{"formula": "La3InGe", "sg": "Fmmm", "case": "(110) surface, 11.6 Å film", "xc": "HISS", "remark": "doubtful: it includes the strain energy of another functional's geometry", "surface energy [J/m2]": 1.09}
{"formula": "CuIn₃La₃Rh₂", "sg": "P6̄2m", "xc": "DFT (PBEsol)", "lowest optical phonon at the zone centre (negative if imaginary) [cm⁻¹]": 71.20}
{"formula": "Pd₆YZn₅", "case": "(010) surface slab, t_film ≈ 12 Å, surface ∥ parent {110}_tet, Pt replacing the outermost Pd", "xc": "HSE06 hybrid DFT", "density of states within about 0.2 eV of the Fermi level [states/eV per atom]": 0.326}
{"formula": "AsGaRa", "sg": "P3m1", "case": "neutral Ga monovacancy (VGa), calculated in a cell of 27 atoms", "xc": "r2SCAN meta-GGA", "mean outward shift of the defect site's first shell of neighbours [Å]": 0.187, "largest shift of a host atom [Å]": 0.282}
{"formula": "Cd4MgZnS6", "sg": "P1", "xc": "HSE06 hybrid DFT", "formation energy [eV/atom]": -0.90}
{"formula": "ordered NpOI₀.₅Br₀.₅", "sg": "Imma", "xc": "rev-vdW-DF2", "largest spin moment on one atom [μB]": 3.896}
{"formula": "In₂LaMgPd₄", "sg": "R3̄m", "case": "(112̄0)-oriented surface, 4.5 Å thin film", "xc": "HSE06 hybrid DFT", "remark": "doubtful: it includes the strain energy of another functional's geometry", "surface energy [J/m2]": 0.98}
{"formula": "Al₅Co₂Ni₃", "sg": "P4/mmm", "xc": "HSE06 hybrid DFT", "density of states within about 0.4 eV of the Fermi level [states/eV per atom]": 0.288}
{"formula": "LaRhScSi₂", "sg": "I4̄m2", "xc": "r2SCAN+rVV10", "density of states within about 0.4 eV of the Fermi level [states/eV per atom]": 0.412}
{"formula": "Cu₂O₁₀P₂U", "sg": "C2/m", "case": "neutral H interstitial defect (Hᵢ), calculated in a cell of 30 atoms", "xc": "DFT (PBEsol)", "remark": "doubtful", "net spin moment of the cell [μB]": 0.041, "largest spin moment on one atom [μB]": 0.534}
{"formula": "HfPtSe₈Zr₂", "sg": "P2/m", "case": "As on the Se site (AsSe) (next to 2 Pt and 1 Zr), substituted fraction x = 1/16", "xc": "rev-vdW-DF2", "remark": "doubtful", "substitution energy [eV]": 0.83}
{"formula": "AcO₆OsRb₂", "sg": "Fm3̄m", "xc": "DFT (PBEsol)", "Poisson's ratio (Hill average)": 0.310, "longitudinal speed of sound in a polycrystal [km/s]": 4.984, "transverse speed of sound in a polycrystal [km/s]": 2.614, "elastic Debye temperature [K]": 343.6}
{"formula": "LaNi₄Si", "sg": "Cmmm", "case": "Zr on the La site (ZrLa), substituted fraction x = 1/6", "xc": "HISS", "density of states within about 0.4 eV of the Fermi level [states/eV per atom]": 0.392}
{"formula": "Mn3Fe3Pt2Ni4", "sg": "P2/m", "case": "neutral Pt-on-Mn antisite (next to 4 Mn, 6 Ni and 2 Pt), 36-atom cell", "xc": "r2SCAN meta-GGA", "density of states within about 0.4 eV of the Fermi level [states/eV per atom]": 0.580, "spin polarisation near the Fermi level [%]": -31.93, "net spin moment of the cell [μB]": 41.94, "largest spin moment on one atom [μB]": 3.778}
{"formula": "Mo₂NbSe₄Te₂", "case": "neutral antisite Te on the Se sublattice (TeSe) (next to 2 Mo and 1 Nb) in a sheet, 27-atom supercell, referenced to the pure elements", "xc": "HSE06 hybrid DFT", "remark": "doubtful: it includes the strain energy of another functional's geometry", "formation energy [eV]": 0.50}
{"formula": "KLiNb2O6", "sg": "R3", "xc": "vdW-DF-cx", "volume [Å³/atom]": 12.3}
{"formula": "Ru₃Si₂Zn", "sg": "P4/mmm", "case": "(110)-oriented surface, 8.2 Å thin film", "xc": "HSE06 hybrid DFT", "theoretical band gap [eV]": 0.00}
{"formula": "Mg₈SrZn₄", "sg": "C2/m", "case": "neutral Mg self-interstitial (Mgᵢ), 26-atom supercell, referenced to the pure elements", "xc": "mBEEF", "remark": "doubtful: it includes the strain energy of another functional's geometry", "formation energy [eV]": 1.46}
{"formula": "MoNi₃", "sg": "P6₃/mmc", "xc": "DFT (PBEsol)", "formation energy [eV/atom]": -0.06}
{"formula": "ordered InP₀.₃₇₅As₀.₂₅Sb₀.₃₇₅", "sg": "Cm", "case": "Si on the P site (SiP) (site 1 of 3), substituted fraction x = 1/9", "xc": "PET-OMat-S (machine-learned potential)", "substitution energy [eV]": 1.10}
{"formula": "Co₉MoTa₂", "sg": "P3̄m1", "case": "neutral Co monovacancy (VCo) (next to 8 Co, 1 Mo and 3 Ta), 36-atom supercell, referenced to the pure elements", "xc": "PET-OMat-S (machine-learned potential)", "formation energy [eV]": 1.94}
{"formula": "Nb₂Ta₂Ti", "sg": "C2/m", "case": "(110)-oriented surface, 13.0 Å thin film", "xc": "PET-OMAD-S (machine-learned potential)", "surface energy [J/m2]": 2.37}
{"formula": "ordered Sn₀.₁₈₇₅Ge₀.₈₁₂₅", "sg": "Cm", "case": "neutral Sn monovacancy (VSn) (site 3 of 3), calculated in a cell of 48 atoms", "xc": "r2SCAN+SOC", "remark": "doubtful: a label or description may not fit the structure that was computed", "density of states within about 0.4 eV of the Fermi level [states/eV per atom]": 0.136}
{"formula": "ordered Zr₃Ga₀.₅Al₀.₅", "sg": "P6̄m2", "case": "neutral antisite Ga on the Zr sublattice (GaZr) (site 1 of 2), 48-atom supercell, referenced to the pure elements", "xc": "r2SCAN+SOC", "formation energy [eV]": -0.27}
{"formula": "MgSn2Pb2Se5", "sg": "Cm", "xc": "optB88-vdW", "remark": "doubtful: it includes the strain energy of another functional's geometry", "energy of mixing from MgPb4Se5 and MgSn4Se5 in the C2/m structure [meV/atom]": 1.898}
{"formula": "GaNiSc₂", "sg": "P4/mmm", "case": "neutral antisite Ni on the Ga sublattice (NiGa), 32-atom supercell, referenced to the pure elements", "xc": "HSE06 hybrid DFT", "remark": "doubtful: it includes the strain energy of another functional's geometry", "formation energy [eV]": 0.47}
{"formula": "MgO₈V₄", "sg": "Pm", "case": "neutral antisite Mg on the vanadium sublattice (Mg(V)) (site 4 of 4), 26-atom supercell, referenced to the pure elements", "xc": "DFT (PBEsol)", "formation energy [eV]": -1.06}
{"formula": "ordered CdSe₀.₂₅Te₀.₇₅", "sg": "Amm2", "xc": "DFT (PBEsol)", "hole mass (harmonic mean over directions) [m_e]": 0.136, "shear modulus (Hill average) [GPa]": 14.43, "Young's modulus (Hill average) [GPa]": 39.00, "Poisson's ratio (Hill average)": 0.351, "longitudinal speed of sound in a polycrystal [km/s]": 3.298, "transverse speed of sound in a polycrystal [km/s]": 1.578}
{"formula": "Bi₄SY₅", "sg": "I4/m", "xc": "PET-OMat-S (machine-learned potential)", "lowest optical phonon at the zone centre (negative if imaginary) [cm⁻¹]": -25.51}
{"formula": "Li₇O₆Ta", "sg": "R3", "case": "Si on the Li site (SiLi) (site 3 of 3), 3.57% Si-doped", "xc": "DFT-LDA", "net spin moment of the cell [μB]": 1}
{"formula": "AlAs₂In₂P", "sg": "P3m1", "case": "neutral antisite In on the As sublattice (InAs) (site 2 of 4), 48-atom supercell, referenced to the pure elements", "xc": "PET-OMat-S (machine-learned potential)", "formation energy [eV]": 2.57}
{"formula": "In₃Mg₂Ni₃", "sg": "P6₃/mcm", "case": "neutral H interstitial defect (Hᵢ), calculated in a cell of 32 atoms", "xc": "v2-sregTM", "density of states within about 0.4 eV of the Fermi level [states/eV per atom]": 0.350}